At the level of a mean-field microkinetic model on optB88-vdW//rev-vdW-DF2 (worse than guessing on published processes), thermal ALD of Co on Co(0001) using Co(acac)2 and Zn(C2H5)2 (doses: 10 Pa for 2 s then 100 Pa for 10 s, with 5 s purges, acac: acetylacetonate) (remark: this model missed its lab check; the model has no sink for the precursor's carbon, so any that stays limits growth; saturation is unsure, as dense layers rebuild the surface; no growth of Co, with solid C favoured; that may be false, as this functional puts deposition too far uphill) shows a net Co loading per cycle at T = 200 °C of 0.00 atoms/nm², a net Co loading per cycle at T = 300 °C of 0.022 atoms/nm² and a net Co loading per cycle at T = 400 °C of 0.00 atoms/nm². At the level of a mean-field microkinetic model on RPBE//rev-vdW-DF2 (worse than guessing on published processes), CoH(PF3)4/SiH2Cl2 thermal ALD of CoSi2 (CoH(PF3)4 dosed first) on Co/Si-terminated CoSi2(110) (doses: 10 Pa for 2 s then 100 Pa for 10 s, with 5 s purges) (remark: this model missed its lab check; growth from the precursor alone may be false; some by-products' volatility is assumed; saturation is unsure, as dense layers rebuild the surface; no growth of CoSi2; that may be false, as this functional puts deposition too far uphill) shows a net Co loading per cycle at T = 400 °C of 0.00 atoms/nm² and a net Si loading per cycle at T = 400 °C of 0.00 atoms/nm².